crystal & case & functional & Hirshfeld charge of the In atom (in the sixth atomic layer) [e] & Hirshfeld charge of the In atom (in the ninth atomic layer) [e] & Hirshfeld charge of the In atom (in the top atomic layer, without that site's H) [e] \\
\hline
H-terminated Si(001)-(2×1) under −3.0% biaxial strain & neutral In atom on Si's site, 2.22 nm² supercell & r2SCAN+rVV10 & 0.09 & 0.09 & 0.22 \\